Simulation summary

[scalar-relativistic r²SCAN] an isolated pair of neutral Zn and Rh atoms, lowest electronic state found, relative to the separate atoms (remark: not checked against measurements): potential energy of interaction with the atoms 1.3 Å apart = 34.42 eV, potential energy of interaction with the atoms 1.4 Å apart = 21.35 eV, potential energy of interaction with the atoms 1.5 Å apart = 13.03 eV, potential energy of interaction with the atoms 1.6 Å apart = 7.719 eV, potential energy of interaction with the atoms 1.8 Å apart = 1.987 eV, potential energy of interaction with the atoms 2 Å apart = -0.317 eV
[scalar-relativistic CCSD(T)] single gas-phase pair of neutral Na and Al atoms, lowest-energy electronic solution found, vs. two non-interacting atoms (remark: not checked against measurements): potential energy of interaction with the atoms 0.35 Å apart = 963.3 eV, potential energy of interaction with the atoms 0.4 Å apart = 690.4 eV, potential energy of interaction with the atoms 0.45 Å apart = 514.4 eV, potential energy of interaction with the atoms 0.5 Å apart = 398.1 eV, potential energy of interaction with the atoms 0.6 Å apart = 262.1 eV, potential energy of interaction with the atoms 0.7 Å apart = 157.9 eV
[scalar-relativistic CCSD(T)] single gas-phase pair of neutral H and Ca atoms, lowest-energy electronic solution found, vs. two non-interacting atoms (remark: not checked against measurements): potential energy of interaction with the atoms 1.3 Å apart = 1.650 eV, potential energy of interaction with the atoms 1.4 Å apart = 0.485 eV, potential energy of interaction with the atoms 1.5 Å apart = -0.356 eV
[scalar-relativistic LDA] single gas-phase pair of neutral Ir and Pt atoms, lowest-energy electronic solution found, vs. two non-interacting atoms (remark: not checked against measurements; lacks spin-orbit coupling, which matters here): potential energy of interaction with the atoms 1.1 Å apart = 190.3 eV, potential energy of interaction with the atoms 1.2 Å apart = 115.5 eV, potential energy of interaction with the atoms 1.3 Å apart = 69.71 eV, potential energy of interaction with the atoms 1.4 Å apart = 41.10 eV, potential energy of interaction with the atoms 1.5 Å apart = 22.93 eV, potential energy of interaction with the atoms 1.6 Å apart = 11.59 eV
[scalar-relativistic r²SCAN] single gas-phase pair of neutral Xe and Ba atoms, lowest-energy electronic solution found, vs. two non-interacting atoms (remark: not checked against measurements): potential energy of interaction with the atoms 3.75 Å apart = 0.133 eV, potential energy of interaction with the atoms 4 Å apart = 0.095 eV, potential energy of interaction with the atoms 4.4 Å apart = 0.059 eV
[scalar-relativistic PBE0] an isolated pair of neutral Fe and Co atoms, lowest electronic state found, relative to the separate atoms (remark: not checked against measurements): potential energy of interaction with the atoms 0.6 Å apart = 574.0 eV, potential energy of interaction with the atoms 0.7 Å apart = 312.7 eV, potential energy of interaction with the atoms 0.8 Å apart = 179.2 eV, potential energy of interaction with the atoms 0.9 Å apart = 103.8 eV, potential energy of interaction with the atoms 1 Å apart = 59.77 eV, potential energy of interaction with the atoms 1.1 Å apart = 34.54 eV
[scalar-relativistic Hartree-Fock] single gas-phase pair of neutral Mo and I atoms, lowest-energy electronic solution found, vs. two non-interacting atoms (remark: not checked against measurements): potential energy of interaction with the atoms 2.4 Å apart = -0.975 eV
[scalar-relativistic r²SCAN] single gas-phase pair of neutral Ga and Ir atoms, lowest-energy electronic solution found, vs. two non-interacting atoms (remark: not checked against measurements): potential energy of interaction with the atoms 0.35 Å apart = 8264.8 eV, potential energy of interaction with the atoms 0.4 Å apart = 5623.2 eV, potential energy of interaction with the atoms 0.45 Å apart = 3958.8 eV, potential energy of interaction with the atoms 0.5 Å apart = 2843.7 eV, potential energy of interaction with the atoms 0.6 Å apart = 1488.7 eV, potential energy of interaction with the atoms 0.7 Å apart = 814.6 eV